## HfO<sub>2</sub> (hafnium oxide) (Pca2<sub>1</sub>), O-site F complexed with Hf-site La (F<sub>O</sub>–La<sub>Hf</sub>), charge -1, spin 1/2, on the O site with 3 Hf at a mean 2.10 Å, about C1 symmetry, nucleus: Hf with 7 O at 2.03 to 2.26 Å, 5.74 Å from the atom with the most spin
HSE results
remark: hardly checked against measurements for such a metal; this charge is never the stable one; the electron may be partly the host's own; the orbital term is left out, and may be large; the isotropic part lacks core polarization
¹⁷⁷Hf HFC principal value A<sub>ii</sub> (lowest in magnitude): 14.7 MHz
¹⁷⁷Hf HFC principal value A<sub>ii</sub> (second largest in magnitude): 15.1 MHz
principal component of A(¹⁷⁷Hf) with the largest absolute value: 16.2 MHz